{"compound": "C3Si", "space_group": "Imm2, No. 44", "system": "uniaxial strain ∥ [100]: +2%", "method": "GFN1-xTB (tight binding)", "hole mass (harmonic mean over directions) [m_e]": 1.050, "energy relative to the unstrained cell [meV/atom]": 5.180, "uniaxial stress, positive in tension [GPa]": 9.806}
{"compound": "α-germanium(II) selenide", "system": "+1.5% strain along [001], no Poisson relaxation", "method": "DFT-LDA", "remark": "doubtful: it relaxed to a cell whose proportions differ from the given one's by over 8%", "hole mass (harmonic mean over directions) [m_e]": 0.280, "energy relative to the unstrained cell [meV/atom]": 0.503, "uniaxial stress, positive in tension [GPa]": 0.696}
{"compound": "tetragonal zirconium(IV) oxide", "method": "PBE+SOC", "remark": "doubtful", "hole mass (harmonic mean over directions) [m_e]": 1.549}
{"compound": "Hf3N8Si3", "space_group": "Pm, No. 6", "system": "cell parameters taken from Ge3Si3N8", "method": "GLLB-SC", "hole mass (harmonic mean over directions) [m_e]": 0.872}
{"compound": "Sc2GaN3", "space_group": "P-3m1", "system": "+1.2% biaxial strain in the (0001) plane", "method": "GGA-PBEsol", "hole mass (harmonic mean over directions) [m_e]": 0.666, "energy relative to the unstrained cell [meV/atom]": 4.659, "mean in-plane stress, positive in tension [GPa]": 5.814}
{"compound": "S8Sn3Ti", "space_group": "R-3m, No. 166", "method": "r²SCAN", "hole mass (harmonic mean over directions) [m_e]": 0.973}
{"compound": "Ba5P4", "space_group": "Pnma, No. 62", "method": "r²SCAN", "hole mass (harmonic mean over directions) [m_e]": 0.763}
{"compound": "PbSnO2", "space_group": "Cmc21", "system": "at 3 GPa", "method": "rVV10", "remark": "doubtful", "hole mass (harmonic mean over directions) [m_e]": 1.948}
{"compound": "ordered Cd0.5Zn0.5Se", "space_group": "P-3m1, No. 164", "system": "cell parameters taken from CdZnTe2", "method": "optB88-vdW", "hole mass (harmonic mean over directions) [m_e]": 1.631}
{"compound": "CaCN2", "space_group": "R-3m", "system": "+2.4% uniaxial strain along [11-20]", "method": "GGA-PBEsol", "hole mass (harmonic mean over directions) [m_e]": 0.866}
{"compound": "Hf3O8Si", "space_group": "Pmm2, No. 25", "system": "cell parameters taken from Hf3TiO8", "method": "GGA-PBEsol", "remark": "doubtful", "hole mass (harmonic mean over directions) [m_e]": 1.128}
{"compound": "AsBiK2S6Sn", "space_group": "P3, No. 143", "system": "(0001)-plane biaxial strain: +3%", "method": "DFT-LDA", "hole mass (harmonic mean over directions) [m_e]": 0.858, "energy relative to the unstrained cell [meV/atom]": 11.26, "mean in-plane stress, positive in tension [GPa]": 2.409}
{"compound": "Ge2O3", "space_group": "P2_1/c, No. 14", "method": "LAK", "hole mass (harmonic mean over directions) [m_e]": 1.746}
{"compound": "ordered Ge0.7Si0.3", "space_group": "R3m, No. 160", "method": "GFN1-xTB (tight binding)", "remark": "doubtful: the gap is so narrow that the bands may be inverted", "hole mass (harmonic mean over directions) [m_e]": 0.088}
{"compound": "O9Sr3Ti2Zr", "space_group": "P-3m1, No. 164", "system": "applied [11-20]–[0001] shear of +0.75%", "method": "optB88-vdW", "hole mass (harmonic mean over directions) [m_e]": 1.207}
{"compound": "MgNa2Se2", "space_group": "Ibam, No. 72", "system": "uniaxial strain ∥ [001]: -1.2%", "method": "LAK", "remark": "doubtful", "hole mass (harmonic mean over directions) [m_e]": 1.206}
{"compound": "Ge2HfO8Zr", "space_group": "Cm, No. 8", "system": "cell parameters taken from HfZrTi2O8", "method": "RPBE", "remark": "doubtful", "hole mass (harmonic mean over directions) [m_e]": 4.467}
{"compound": "AgCl2Na", "space_group": "P-3m1, No. 164", "method": "DFT-LDA", "hole mass (harmonic mean over directions) [m_e]": 1.206}
{"compound": "manganese monotelluride", "space_group": "Cmc2_1, No. 36", "system": "uniaxial strain ∥ [010]: +1.5%", "method": "r²SCAN", "hole mass (harmonic mean over directions) [m_e]": 0.935, "largest spin moment on one atom [μB]": 4.274, "measured": "MnTe (hexagonal, P63/mmc): hole mass 0.3 m_e (single crystal, 6e+18 carriers per cm³, 100 K, p-type, from thermopower and resistivity); unstrained MnTe (NiAs type, P63/mmc): ordered moment 5 μB (for Mn)"}
{"compound": "As3Ga3In2P2", "space_group": "Imm2, No. 44", "system": "under 1 GPa", "method": "GGA-PBEsol", "hole mass (harmonic mean over directions) [m_e]": 0.076}
{"compound": "GeP", "system": "sheet, +0.5% biaxial strain in its plane", "method": "r²SCAN", "hole mass (harmonic mean over directions) [m_e]": 3.211, "energy relative to the unstrained cell [meV/atom]": 0.420, "mean in-plane stress, positive in tension [N/m]": 0.532}
{"compound": "La4O12Si3", "space_group": "R-3, No. 148", "method": "GGA-PBE", "remark": "doubtful", "hole mass (harmonic mean over directions) [m_e]": 1.568}
{"compound": "alpha-divanadium pentoxide", "system": "biaxially strained by -3.6% in the (001) plane, cell otherwise fixed", "method": "r²SCAN", "remark": "doubtful", "hole mass (harmonic mean over directions) [m_e]": 2.052}
{"compound": "ordered Mg0.5Zn0.5O", "space_group": "Cm, No. 8", "system": "(010)-plane biaxial strain: +2%", "method": "GGA-PBEsol", "remark": "doubtful", "hole mass (harmonic mean over directions) [m_e]": 0.903}